Y4GaGeN (Cmcm) / r2SCAN / mean Bader basin volume (Y) 16.9 Å³ / mean Bader basin volume (Ga) 39.6 Å³ / mean Bader basin volume (Ge) 39.6 Å³ / mean Bader basin volume (N) 15.0 Å³
RbNaThBr₆ (P3̄1c) / r²SCAN+rVV10 / mean Bader basin volume (Rb) 29.6 Å³ / mean Bader basin volume (Na) 9.5 Å³ / mean Bader basin volume (Th) 21.3 Å³ / mean Bader basin volume (Br) 45.2 Å³
Ca2Ru2BP2 (C2/m) / r2SCAN / mean Bader basin volume (Ca) 13.5 Å³ / mean Bader basin volume (Ru) 19.4 Å³ / mean Bader basin volume (B) 12.8 Å³ / mean Bader basin volume (P) 22.8 Å³
Cs₂Au₂Tl (C2/c) / r2SCAN / mean Bader basin volume (Cs) 38.1 Å³ / mean Bader basin volume (Au) 35.0 Å³ / mean Bader basin volume (Tl) 36.1 Å³
Nb₅W₂ (I4/mmm) / r2SCAN / mean Bader basin volume (Nb) 16.9 Å³ / mean Bader basin volume (W) 18.2 Å³
FeAuBr₅ (C2/c) / r²SCAN+U+rVV10 / mean Bader basin volume (Fe) 12.7 Å³ / mean Bader basin volume (Au) 23.7 Å³ / mean Bader basin volume (Br) 36.1 Å³
YScOSe₂ (P4/nmm) / r2SCAN / mean Bader basin volume (Y) 13.7 Å³ / mean Bader basin volume (Sc) 11.1 Å³ / mean Bader basin volume (O) 12.6 Å³ / mean Bader basin volume (Se) 33.0 Å³
Na2Cu3Ge4O12 (P-1) / r²SCAN+U / mean Bader basin volume (Na) 8.0 Å³ / mean Bader basin volume (Cu) 10.8 Å³ / mean Bader basin volume (Ge) 7.8 Å³ / mean Bader basin volume (O) 14.7 Å³
Ca₃Bi₂Te₆ (R3̄m) / r²SCAN+rVV10 / mean Bader basin volume (Ca) 14.7 Å³ / mean Bader basin volume (Bi) 27.3 Å³ / mean Bader basin volume (Te) 45.0 Å³
HfTiB₄ (P6/mmm) / r2SCAN / mean Bader basin volume (Hf) 11.4 Å³ / mean Bader basin volume (Ti) 8.4 Å³ / mean Bader basin volume (B) 8.9 Å³
KLi₆SbO₆ (R3̄m) / r2SCAN / mean Bader basin volume (K) 17.6 Å³ / mean Bader basin volume (Li) 2.9 Å³ / mean Bader basin volume (Sb) 9.2 Å³ / mean Bader basin volume (O) 15.9 Å³
BaMg₂RhGa (P4/mmm) / r2SCAN / mean Bader basin volume (Ba) 30.7 Å³ / mean Bader basin volume (Mg) 10.9 Å³ / mean Bader basin volume (Rh) 46.3 Å³ / mean Bader basin volume (Ga) 26.2 Å³